Calculated properties

Task: estimate the RPBE//rev-vdW-DF2 result for CH3-precovered (7.8 nm⁻²), Si-terminated NbSi2(10-12) with adsorbed SiH2Cl2 (1.53 nm² surface supercell) (remark: the same calculation in rev-vdW-DF2 missed its lab check on clean surfaces; the surface itself rearranges; it may split as it lands; may include a further rebuilding of the surface).
Answer: Ead (negative = bound) 0.12 eV

Task: estimate the DD-r²SCAN result for a Bi substitutional adjacent to C at an interstitial site (Bi_Si–C_i) in Si (lowest-energy structure taken separately for each charge).
Answer: relaxation volume of the defect with charge +1, electron chemical potential at the VBM 24.5 Å^3, relaxation volume (charge state +1, electron reservoir at the CBM) 21.8 Å^3, lowest (most negative or least positive) strain derivative of the formation energy among defect orientations, (001) biaxial tension, charge state +1, Fermi level at the valence band maximum -277 meV/%, upper bound over defect orientations of the formation energy change per unit tensile biaxial strain in the (001) plane, charge +1, Fermi level at VBM -20 meV/%, dE_f/dε for uniaxial stress ∥ [110] (ε > 0 in tension, q = +1, EF = E_VBM, min. over orientations) -151 meV/% and max. dE_f/dε over orientations (uniaxial stress ∥ [110], tensile ε > 0, q = +1, EF = E_VBM) 30 meV/%

Q: What does DD-PBE0 on HSE06 geometries give for B substituting for Mg adjacent to F substituting for O (B_Mg–F_O) in magnesium oxide MgO (charge -1, spin 1/2, about Cs symmetry, nucleus: B with 1 O at 1.41 Å and 3 Mg at 2.25 to 2.50 Å, part of the defect and with the most spin)?
A: The isotropic hyperfine parameter a for ¹¹B is 232 MHz, the dipolar hyperfine coupling T of ¹¹B (A∥ = a_iso + 2T) is 43.1 MHz, the ¹¹B quadrupolar coupling constant CQ is 4.19 MHz and the Voronoi spin population of the atom is 0.647 electrons.

Q: What does rev-vdW-DF2 give for Mo(C6H6)(CO)3 adsorbed on Mo(110) already carrying 11.4 H adatoms per square nanometre (1.75 nm² surface supercell) (remark: this method missed its lab check on clean surfaces; it may split as it lands)?
A: The shift in adsorption energy vs. the clean surface (positive if weaker) is 0.79 eV.

Task: estimate the rev-vdW-DF2 result for the reaction Rh(CH2CHCH2)(CO)2* → Rh(CO)2* + CH2CHCH2* on Si-terminated MnP-type RhSi(011) (axes b < a < c) precovered with 3.8 CH2CHCH2 per nm² (1.58 nm² surface supercell) (remark: the layer has a lower arrangement that the search missed; the saddle has no imaginary mode on a rigid slab; the surface itself rearranges).
Answer: TS Rh···C distance (bond cleavage) 3.21 Å, net QTAIM charge on the adsorbate in the transition state -1.36 e and zero-point vibrational energy correction to the forward reaction barrier -0.07 eV

Task: estimate the rev-vdW-DF2 result for the band of the N-C stretch of CH2 bonded to C and N (mixed with the rock of CH3 bonded to C; C-C stretch of CH3 bonded to C; one mode per cell) at the reacting site after the step N-Hf(NH2)(NEtMe)2* + NH3 → N-Hf(NH2)2(NEtMe)* + HNEtMe (earlier: Hf(NEtMe)4 binds at N-H and loses NEtMe as HNEtMe, then NH3 replaces the grafted group's NEtMe with NH2, releasing HNEtMe) on (0001) face of beta-Si3N4 carrying 6.0 NH2 sites and 6.0 NH sites per nm² (1.5 nm² supercell) (remark: not checked against measurements; the product may have lower forms).
Answer: infrared band strength per cell for out-of-plane polarisation 0.0 km/mol

Q: What does harmonic transition-state theory on r²SCAN+rVV10//rev-vdW-DF2 give for the reaction HI* → H* + I* on Ir(111) precovered with 1.9 (MeCp) per nm² (1.61 nm² cell) (remark: the same calculation in rev-vdW-DF2 missed its lab check on clean surfaces' barriers; the saddle is mainly another motion than the bond's breaking)?
A: The lg(k_fwd/s⁻¹) at 200 °C is 10.4, the lg(k_fwd/s⁻¹) at 300 °C is 10.8, the lg(k_fwd/s⁻¹) at 400 °C is 11.1 and the log10 of the reverse reaction rate per site in s⁻¹ at unit coverages and 300 °C is -5.5.

Q: What does r2SCAN give for an O atom (bonded to 3 In and 1 Zn at 1.98 to 2.28 Å) in amorphous In-Ga-Zn oxide (In:Ga:Zn = 2:1:1) (defect-free, quenched sample 8) (remark: such values missed their lab check; a learned potential made the glass)?
A: The ¹⁷O C_Q is 1.72 MHz and the quadrupolar asymmetry is 0.56.

Task: estimate the r²SCAN on r²SCAN+rVV10 geometries result for a C atom (in a molecule with no bond to the surface; bonded to 3 H and C; C-C 1.54 Å; one of 5 alike) of intact adsorbed 2,2,6,6-tetramethyl-3,5-heptanedione (enol) on α-cristobalite SiO2(101) surface with 2.4 OSi(CH3)3 and 2.4 OH groups per nm² (coverage = 0.61/nm2) (remark: one of several forms of this termination).
Answer: ground-state partial charge on C from Bader analysis 0.03 e, C Bader charge (core-hole state, incl. hole charge) -1.08 e, ΔN_Bader of the adsorbate (core-hole state minus ground state, overestimates charge transfer) 0.05 and range of initial-state C 1s core-level shifts among like atoms (max − min) 0.23 eV

Q: What does transition-state theory on RPBE with PBEsol's prefactor give for an individual Ta adatom at the Ru(0001) B-step with triangular microfacets (remark: the same calculation in r2SCAN+rVV10 missed its lab check on barriers)?
A: The rate constant k(25 °C) per path for terrace hops is 14000 s⁻¹, the rate constant k(100 °C) per path for terrace hops is 620000 s⁻¹, the rate constant k(250 °C) per path for terrace hops is 4.6e+07 s⁻¹ and the rate constant k(400 °C) per path for terrace hops is 5e+08 s⁻¹.

Task: estimate the HSE06 result for Mn substituting for Ga adjacent to H at an interstitial site (Mn_Ga–H_i) in gallium nitride GaN (charge 0, spin 5/2, about C3v symmetry, nucleus: Ga with 4 N at 1.93 to 2.00 Å, 2.73 Å from the atom with the most spin, mean of 3 alike) (remark: the isotropic part lacks core polarization).
Answer: A_iso(⁶⁹Ga) 1.35 MHz and axial hyperfine coupling constant b of ⁶⁹Ga (with A∥ = a + 2b) 0.61 MHz

Task: estimate the r2SCAN result for substitutional Mg on the Cu site in amorphous Cu50Zr50 (averaged over sites) (remark: not checked against measurements; a learned potential made the glass; only 1 site gave a value; sites were chosen for an easy hop of the host's atom).
Answer: binding energy to a neighboring Cu vacancy (positive = attractive) 0.42 eV

Task: estimate the HSE06 result for Sc substituting for Si adjacent to a C interstitial (Sc_Si–C_i) in 4H-SiC (space group P6_3mc) (k-type Si site, M = 1 μB (q = 0), M = 0 μB (q = -1), metastable structure at q = -1) (remark: from an extrapolated curve; such barriers missed their lab check, and real ones can be far lower).
Answer: height of the crossing point above the initial-state minimum in the configuration coordinate diagram, hole capture at q = -1 1.08 eV

Task: estimate the LAK on r²SCAN geometries result for a Zn atom (bonded to 4 O; 3.86 Å from the defect) at an O vacancy holding one H (charge +1; as H on metal; the missing O was bonded to 4 Zn; nearest metals Zn at 1.9 Å, Zn at 2.0 Å, Zn at 2.1 Å, Zn at 2.1 Å and Zn at 3.5 Å) in amorphous oxide of In and Zn in the atomic ratio 1:5 (remark: such values missed their lab check; a learned potential made the glass).
Answer: C_Q (e²qQ/h) of ⁶⁷Zn 14.9 MHz

Task: estimate the HSE06 result for an As vacancy carrying 2 added H near the interface of an Al2O3 layer on As-terminated In0.5Ga0.5As(001) (top interface Al2O3/In0.5Ga0.5As(001) with As termination, no. 1, 1.1 Å on the In0.5Ga0.5As side) (remark: one site in one model).
Answer: net spin magnetic moment in charge state 0 1 Bohr magnetons and largest local magnetic moment by Hirshfeld analysis, on In, charge state 0 0.34 Bohr magnetons

Task: estimate the r²SCAN with HSE06 band edges result for Re substituting for Al (Re_Al) in gallium aluminum phosphide Ga3AlP4 (space group P-43m) (ordered alloy).
Answer: lowest stable charge state q -1 e

Q: What does HISS give for the S-substituted N dangling bond (two Si and one Ga back-bond) near the interface of Si3N4 grown on the polar faces of GaN (1.4 Å inside the a-Si3N4 layer, measured from interface 1 with the Ga-face (0001) of GaN) (remark: one site in one model; shallow levels aren't counted)?
A: The stable charge state q for EF anywhere in the GaN band gap is 0.00 e.

Q: What does r²SCAN+rVV10 give for the etch reaction ZrF4(s) + 2 Hacnac(g) → ZrF2(acnac)2(g) + 2 HF(g) (acnac = 4-iminopent-2-en-2-olate) of ZrF4(s) (space group C2/c)?
A: The overall ΔE per removed atom is 2.51 eV.

Q: What does r²SCAN molecular dynamics give for the O PKA in Si2N2O (sinoite-type, a > b > c, coordinated by 2 Si, 200-atom cell, T = 0 K, initial velocity along [-0.39 1 -0.21], 48° from a bond vector toward a neighbor, aimed to miss the N atom 2.6 Å ahead by 0.6 Å, one run at a recoil energy of 22.6 eV)?
A: The final number of nitrogen vacancies (V_N) is 0.00, the final number of oxygen vacancies (V_O) is 1, the final number of silicon vacancies (V_Si) is 0.00, the number of surviving interstitials, off-site atoms and antisites is 1, the number of atoms relocated to another lattice site of their own species is 0.00 and the final PKA displacement is 5.9 Å.

Task: estimate the r2SCAN result for a Zn atom (bonded to 4 O at 1.93 to 2.09 Å) (the higher in coupling of 2 such) in amorphous 1:1:4 indium-gallium-zinc oxide (melt-quench model no. 6, without defects) (remark: such values missed their lab check; a learned potential made the glass).
Answer: C_Q (e²qQ/h) of ⁶⁷Zn 15.9 MHz and quadrupolar asymmetry 0.82

Q: What does r²SCAN on r²SCAN+rVV10 geometries give for a surface O atom (bonded to 2 Ti, and to Si of the adsorbate; 0.7 Å below the adsorbate-free surface's top heavy atom) beside intact adsorbed SiHCl3 on OH-terminated anatase TiO2(001) (4.7 terminal OH nm⁻²) (coverage = 0.78/nm2) (remark: the real surface's full reconstruction is left out)?
A: The ground-state partial charge on O from Bader analysis is -1.45 e and the O Bader charge (core-hole state, incl. hole charge) is -0.88 e.

Task: estimate the PBEsol result for strontium and molybdenum co-doped tetragonal-phase HfO2 (P42/nmc), at 6.25% and 6.25% of cation sites, respectively (zero external stress, random alloy modelled by one Hf28Sr2Mo2O64 SQS) (remark: the same calculation in r2SCAN+rVV10 missed its lab check; the tetragonal cell is distorted, and is tetragonal only on average).
Answer: energy difference from the polar Pca2_1 phase, E − E(Pca2_1) -5.8 meV per formula unit

Q: What does r²SCAN on HSE06 geometries give for Sr substituting for Zr adjacent to Ta substituting for Zr (Sr_Zr–Ta_Zr) in monoclinic ZrO2 (space group P2_1/c) (charge 0, spin 1/2, about C1 symmetry, nucleus: Zr with 7 O at 2.04 to 2.31 Å, 3.91 Å from the atom with the most spin) (remark: this charge is never the stable one; the isotropic part lacks core polarization; in a test radical the isotropic part was over 25% off the all-electron value)?
A: The b(⁹¹Zr) (axial hf coupling, A∥ = a + 2b) is -3.74 MHz.

Task: estimate the r²SCAN+rVV10 result for one triplet O2 molecule in amorphous phase of Ga2O3 (at the top of the barrier in one periodic cell's bottleneck, closest contact 2.14 Å between O of the gas and Ga of the glass, opening centred 2 Å from the nearest atom of the undisturbed structure) (remark: a learned potential made the glass; bonds of the glass change; the search can miss sites where the gas takes an electron or reacts; the gas only turns or shifts at the saddle; a lower path may be missing).
Answer: net AIM charge on the molecule -0.21 e, proportion of the isolated molecule's spin that remains localised on it 0.87, guest molecule bond length 1.240 Å, largest atomic displacement u_max (glass atoms only) 1.57 Å and deformation energy of the glass 2.68 eV

Task: estimate the G0W0@ωB97X-D3(BJ)//ωB97X-D3(BJ) result for gaseous BCl2(NHMe) (name: dichloro(methylamino)borane).
Answer: binding energy of occupied level 1 counted down from the HOMO, degenerate levels counted once 10.5 eV, binding energy of occupied level 2 counted down from the HOMO, degenerate levels counted once 11.5 eV, binding energy of occupied level 3 counted down from the HOMO, degenerate levels counted once 11.9 eV, binding energy of occupied level 4 counted down from the HOMO, degenerate levels counted once 12.2 eV, binding energy of occupied level 5 counted down from the HOMO, degenerate levels counted once 13.3 eV and binding energy of occupied level 6 counted down from the HOMO, degenerate levels counted once 13.9 eV

Task: estimate the HSE06 on r²SCAN geometries result for a Zn atom (bonded to 4 O and 1 H; to 4 O without the defect; 1.73 Å from the defect) at two interstitial H from a split H2 (charge 0; as one H on metal and a hydroxyl; the metals nearest to either H are Zn at 1.6 Å, Zn at 1.7 Å, Zn at 2.5 Å, Zn at 2.5 Å and In at 2.7 Å) in amorphous oxide of In and Zn in the atomic ratio 1:3 (remark: such values missed their lab check; a learned potential made the glass; includes a lasting rearrangement of the glass).
Answer: C_Q (e²qQ/h) of ⁶⁷Zn -20.8 MHz

Task: estimate the TASK result for a vacant Si site near the interface between a SiO2 overlayer and Si0.75Ge0.25(110) constrained to the in-plane lattice of Si (in the Si0.75Ge0.25, 2.9 Å away from interface 1, site bonded to 2 germanium and 2 silicon atoms) (remark: one site in one model; shallow levels aren't counted; includes a wider rearrangement of the stack; its rebonding leaves an atom further out short of a bond).
Answer: energetically favoured charge state with EF at the top of the Si0.75Ge0.25 valence band 0.00 e and most stable defect charge when the Fermi energy is at the bottom of the Si0.75Ge0.25 conduction band -2 e

Task: estimate the rev-vdW-DF2 result for an ordered monolayer of the carboxylic acid C13H26O2 (R-COOH → RCOO* + ½ H2, R = dodecyl) on unmodified rhenium (0001) (3.81 × 10¹⁴ molecules/cm², 1 per cell) (remark: not checked against measurements).
Answer: ΔE_rxn per molecule (vs uncoated surface + gas, negative if favourable) -2.38 eV, energy change per unit area on reaction of the gas with the uncoated surface (negative if energy is released) -9.1 eV/nm² and bare-substrate work function 5.27 eV

Q: What does r²SCAN+rVV10 give for a Ruddlesden-Popper Sr5Ti4O13 supercell (2 f.u.) in which Zr replaces 2 of the Ti atoms (lowest arrangement found, stress-free, space group Cc, the ideal Ruddlesden-Popper cell's axes a ≤ b) (remark: this method missed its lab check; the cell is polar, so this may be a frozen ferroelectric's response)?
A: The soft-mode frequency ωs in the a direction is 63 cm⁻¹, the soft-mode frequency along the b axis is 63 cm⁻¹, the c-axis soft-mode frequency is 182 cm⁻¹, the soft-mode fraction of the ionic dielectric constant along a is 0.10, the soft-mode share of the b-axis lattice permittivity is 0.10 and the fraction of the c-axis ionic permittivity due to the soft mode is 0.12.

Q: What does ωB97X-D3(BJ) give for gaseous Zn(C2H5)(OOH)?
A: The dipole moment μ is 1.97 D.

Q: What does harmonic transition-state theory on r²SCAN+rVV10//rev-vdW-DF2 give for the reaction Si3H8* + Cl* → SiH3SiH2SiH2* + HCl* on Ru/Si-terminated CsCl-type RuSi(110) precovered with 7.2 Cl per nm² (0.97 nm² surface supercell) (remark: the same calculation in rev-vdW-DF2 missed its lab check on clean surfaces' barriers; an adsorbed state may be short-lived; the surface itself rearranges; the layer rearranges into a higher form than its reference, and a lower one may exist; the barrier may be too high, as the path starts above the reactants' lowest state; the barrier may be too low, as DFT didn't follow the whole path)?
A: The log10 of the reverse reaction rate per site in s⁻¹ at unit coverages and 300 °C is -0.4.

Q: What does RPBE on r²SCAN geometries give for Ti interstitial migration in tantalum nitride TaN (space group P-62m) (remark: not checked against measurements)?
A: The activation energy for migration in the [001] direction is 0.98 eV and the Em (3D) is 1.05 eV.